Simulation summary

Q: What does r²SCAN give for Ce and Mg on each other's sites in Ce6Mg23As in Fm-3m (charge: 0)?
A: The antisite pair formation energy (nearby sites) is 1.79 eV.

Task: estimate the r²SCAN result for Cd and Ge on each other's sites in Cd2GeP4 in Pnma (charge: 0).
Answer: antisite pair formation energy (nearby sites) 1.92 eV

Task: estimate the r²SCAN result for the In–Pd antisite pair in La2PdInO6 in P21/c (charge: 0).
Answer: antisite pair formation energy (nearby sites) -0.59 eV

Q: What does r²SCAN give for the Co–Ni antisite pair in NiCo2S4 in Fd-3m (charge: 0)?
A: The antisite pair formation energy (nearby sites) is 0.26 eV.

Q: What does r2SCAN+rVV10 give for the S–Se antisite pair in 3R-MoSeS (charge: 0)?
A: The antisite pair formation energy (nearby sites) is -0.06 eV.

Q: What does r²SCAN give for the Ge–Y antisite pair in Y5Ge3 in P63/mcm (charge: 0)?
A: The antisite pair formation energy (nearby sites) is 5.08 eV.

Q: What does r²SCAN give for the Cr–Nb antisite pair in CrNb3S6 in P6322 (charge: 0)?
A: The antisite pair formation energy (nearby sites) is 2.15 eV.

Q: What does r²SCAN give for the C–N antisite pair in Y2(CN2)3 in C2/m (charge: 0)?
A: The antisite pair formation energy (nearby sites) is 2.80 eV.

Task: estimate the r²SCAN result for the Mn–Pd antisite pair in MnPdGe in P-62m (charge: 0).
Answer: antisite pair formation energy (nearby sites) 0.58 eV

Task: estimate the r2SCAN+rVV10 result for As and Ge on each other's sites in GeAs2Te4 in R-3m (charge: 0).
Answer: antisite pair formation energy (nearby sites) 0.10 eV

Task: estimate the r²SCAN result for the Ta–Ti antisite pair in Ti7TaN8 in Fm-3m (charge: 0).
Answer: antisite pair formation energy (nearby sites) 0.01 eV

Task: estimate the r²SCAN result for the B–Ca antisite pair in CaB6O10 in P21/c (charge: 0) (remark: ends as another defect, in which an exchanged atom lies far from the site that it was given).
Answer: antisite pair formation energy (nearby sites) 4.78 eV

Q: What does r²SCAN give for the Pt–Sn antisite pair in Pd6Pt3Sn in P21/m (charge: 0)?
A: The antisite pair formation energy (nearby sites) is -0.82 eV.

Q: What does r²SCAN give for the Pt–W antisite pair in MoPt2-type WPt2 (charge: 0)?
A: The antisite pair formation energy (nearby sites) is 1.48 eV.

Task: estimate the r2SCAN+U result for the Bi–Mn antisite pair in BiMnVO5 in P-1 (charge: 0).
Answer: antisite pair formation energy (nearby sites) 1.01 eV

Task: estimate the r²SCAN result for Cd and Cu on each other's sites in Cu2CdSiS4 in Pmn21 (charge: 0).
Answer: antisite pair formation energy (nearby sites) 0.43 eV

Task: estimate the r²SCAN result for the Ag–Sc antisite pair in ScAg2 in I4/mmm (charge: 0).
Answer: antisite pair formation energy (nearby sites) 2.13 eV

Task: estimate the r²SCAN result for the S–Se antisite pair in ordered BeSe0.5S0.5 in I-42d (charge: 0).
Answer: antisite pair formation energy (nearby sites) 0.05 eV

Q: What does r²SCAN give for the Si–Zn antisite pair in ZnSiF6 in P-31c (charge: 0)?
A: The antisite pair formation energy (nearby sites) is 3.91 eV.

Task: estimate the r²SCAN result for the Ga–Ge antisite pair in FeGaGe in Fddd (charge: 0).
Answer: antisite pair formation energy (nearby sites) -0.02 eV

Task: estimate the r²SCAN result for the Al–Cu antisite pair in L21 Cu2TiAl (charge: 0).
Answer: antisite pair formation energy (nearby sites) 1.20 eV

Q: What does r²SCAN give for the K–Sb antisite pair in KSb(PO4)2 in R-3 (charge: 0)?
A: The antisite pair formation energy (nearby sites) is 6.62 eV.

Task: estimate the r²SCAN result for the Ba–Sr antisite pair in ordered Ba0.5Sr0.5Zn2 in Immm (charge: 0).
Answer: antisite pair formation energy (nearby sites) -0.01 eV

Task: estimate the r2SCAN+rVV10 result for the Mn–Te antisite pair in hexagonal MnTe (charge: 0).
Answer: antisite pair formation energy (nearby sites) 6.65 eV

Q: What does r2SCAN+rVV10 give for the O–V antisite pair in V2O5 in Pnma (charge: 0) (remark: ends as another defect, in which an exchanged atom lies far from the site that it was given)?
A: The antisite pair formation energy (nearby sites) is 5.16 eV.

Q: What does r2SCAN+rVV10 give for the Bi–Pd antisite pair in CsPd2Bi2 in C2/m (charge: 0)?
A: The antisite pair formation energy (nearby sites) is 1.71 eV.

Q: What does r²SCAN give for the Cd–Cu antisite pair in stannite Cu2CdGeSe4 (charge: 0)?
A: The antisite pair formation energy (nearby sites) is 0.30 eV.

Task: estimate the r²SCAN result for Cu and Ru on each other's sites in LaCu3Ru4O12 in Im-3 (charge: 0).
Answer: antisite pair formation energy (nearby sites) 1.48 eV

Q: What does r²SCAN give for the Al–Ga antisite pair in Ga4Al5 in Cmmm (charge: 0)?
A: The antisite pair formation energy (nearby sites) is -0.03 eV.

Q: What does r²SCAN give for Al and Cu on each other's sites in PrCu4Al8 in I4/mmm (charge: 0)?
A: The antisite pair formation energy (nearby sites) is 0.48 eV.

Q: What does r²SCAN give for the C–P antisite pair in Nb2CP MAX phase (charge: 0)?
A: The antisite pair formation energy (nearby sites) is 3.17 eV.

Q: What does r²SCAN give for the Ir–Te antisite pair in Sc6IrTe2 in P-62m (charge: 0)?
A: The antisite pair formation energy (nearby sites) is 1.14 eV.